| formula | space group | case | theory | remark | result |
|---|---|---|---|---|---|
| ordered PbS0.4Se0.4Te0.2 | #12 | - | hybrid DFT (HSE06) | - | d_min(S–first shell) 2.904 Å; longest S–neighbour distance in the first coordination sphere 3.107 Å |
| TeS | #1 | P = 2 GPa | DFT-PBEsol | doubtful | d_min(S–first shell) 2.104 Å |
| Ge6SSe4Te | #8 | - | hybrid DFT (HSE06) | - | d_min(S–first shell) 2.501 Å; longest S–neighbour distance in the first coordination sphere 3.240 Å |
| Cu2SO3 | #14 | - | DFT (r2SCAN) | - | d_min(S–first shell) 1.520 Å; longest S–neighbour distance in the first coordination sphere 1.537 Å |